Computed values

crystal, symmetry, system, theory, remark, principal ¹⁷O hyperfine value (smallest in size) [MHz], principal ¹⁷O hyperfine value (middle in size) [MHz], principal ¹⁷O hyperfine value (largest in size) [MHz], core-polarization part of the isotropic ¹⁷O hyperfine coupling [MHz]
monoclinic HfO2, P2_1/c, "complex of an Y dopant on a Hf site and a Li interstitial defect, charge +1, spin 1/2, about C1 symmetry, nucleus: O with 2 Hf at 2.10 to 2.23 Å and 1 Y at 2.28 Å, with the most spin", HSE06, "a lower, rearranged state exists", 75.7, 76.8, -284, 102
alpha-Al2O3, R-3c, "complex of a N dopant on an O site and a Cu interstitial defect, charge +2, spin 1, about C1 symmetry, nucleus: O with 4 Al at 1.90 to 2.08 Å and 1 Cu at 2.01 Å, 2.01 Å from the atom with the most spin", HSE06, -, -3.05, -3.14, -17.7, 3.38
monoclinic Ga2O3, -, "complex of a Hf dopant on a Ga site and a Mg dopant on a Ga site, charge +1, spin 1/2, on the Ga site with 6 O at a mean 2.00 Å and the Ga site with 6 O at a mean 2.00 Å, about C1 symmetry, nucleus: O with 3 Ga at 1.84 to 1.96 Å, 3.03 Å from the atom with the most spin", HSE06, -, -0.01, 0.11, -12.7, 3.34
rutile GeO2, P42/mnm, "Mn on Ge's site, charge -1, spin 2, about D2h symmetry, nucleus: O with 2 Ge at 1.85 to 1.87 Å and 1 Mn at 1.92 Å, 1.92 Å from the atom with the most spin, mean of 4 alike", HSE06, -, -0.64, 0.70, -3.47, -0.01
alpha-quartz SiO2, P3221, "Pb on Si's site, charge -1, spin 1/2, about C1 symmetry, nucleus: O with 2 Si at 1.62 Å, 3.28 Å from the atom with the most spin", HSE06, -, -7.97, -8.03, -11.1, 0.53
baddeleyite (ZrO2), -, "complex of a Ca dopant on a Zr site and a missing O atom, charge +1, spin 1/2, on the O site with 3 Zr at a mean 2.09 Å, about C1 symmetry, nucleus: O with 3 Zr at 2.05 to 2.22 Å, 2.53 Å from the atom with the most spin", HSE06, this charge is never the stable one, -2.78, -3.36, -52.0, 13.8
rutile (TiO2), -, "complex of a F dopant on an O site and a F dopant on an O site, charge +1, spin 1/2, about C1 symmetry, nucleus: O with 3 Ti at 1.86 to 2.02 Å, 2.02 Å from the atom with the most spin", HSE06, this charge is never the stable one, 0.80, 8.08, 9.73, -1.22